Simulation summary

crystal	space group	theory	lowest ω_opt(Γ) (< 0 if imaginary) [cm⁻¹]
GaAg3	Pm-3m	HSE	85.15